Ta2N in P-31m, Cl trapped at a vacancy of Ta, Cl next to 5 Ta and 4 N; r²SCAN; shortest Cl-Ta interatomic distance: 2.40 angstrom; shortest Cl-N interatomic distance: 2.53 angstrom; Cl–vacancy distance (vacancy on the nearest ideal Ta site): 1.00 angstrom
CTa in Fm-3m, cubic, Cl bound to the C vacancy, Cl coordinated by 6 Ta and 12 C; r²SCAN; shortest Cl-Ta interatomic distance: 2.51 angstrom; shortest Cl-C interatomic distance: 3.15 angstrom; Cl–vacancy distance (vacancy on the nearest ideal C site): 0.00 angstrom